With transition-state theory on optB88-vdW//r2SCAN+rVV10, we obtain for HfI4 adsorbed on a full inhibitor layer of (dimethylamino)trimethylsilane (bound by SiMe3(NMe2) → SiC5H14N* + ½ H2; 2.0 per nm²), less one molecule per cell, on bare W(110) slab (A = 1.48 nm², P = 10 Pa) (remark: not checked against measurements; with estimated vibrations) a log10(equilibrium coverage) of the molecularly adsorbed species at 250 °C, as a fraction of sites and with reactions neglected of 0.0.

Calculations on butanethiol adsorbed on amorphous HfO2 surface with an OH density of 6.7 nm⁻² (A = 1.19 nm², P = 10 Pa) with transition-state theory on HSE06-D3(BJ)//r2SCAN+rVV10 (remark: not checked against measurements; one patch of a glass that a learned potential made) yield a log10(equilibrium coverage) of the molecularly adsorbed species at 250 °C, as a fraction of sites and with reactions neglected of -2.4.

Calculations on butanethiol adsorbed on methylated a-SiO2 representing SiOCH, with surface densities of 2.8 nm⁻² for Si-CH3 and 1.4 nm⁻² for OH (A = 1.45 nm², P = 10 Pa) with transition-state theory on rev-vdW-DF2//r2SCAN+rVV10 (remark: not checked against measurements; one patch of a glass that a learned potential made; the slab may have a lower form) yield a log10(equilibrium coverage) of the molecularly adsorbed species at 250 °C, as a fraction of sites and with reactions neglected of -6.5.

With transition-state theory on optB88-vdW//r2SCAN+rVV10, we obtain for MoOF4 adsorbed on bare C54 TiSi2(001) surface (A = 1.57 nm², P = 10 Pa) (remark: not checked against measurements; a lower, reacted state exists; the slab has a lower form) a log10(equilibrium coverage) of the molecularly adsorbed species at 250 °C, as a fraction of sites and with reactions neglected of 0.0.